Simulation summary

crystal; symmetry; theory; formation energy [eV/atom]; experiment
InNa5P6O18; P1; r2SCAN+rVV10; -2.33; -
CrF2; P21/c; HSE06; -2.80; formation enthalpy = -778 kJ/mol (298 K)
TiPb2O4; P42/mbc; HSE06; -1.99; -
Ta6Al2O11; P-3m1; r²SCAN; -2.73; -
GaGeSe; P3m1; r2SCAN+D4; -0.45; -
Ni3In2Se2; R-3m; PBEsol; -0.35; -
MgH2Te2; P-3m1; r2SCAN+rVV10; -0.23; -
PtPd3NaKSe6; P3m1; r2SCAN+rVV10; -0.65; -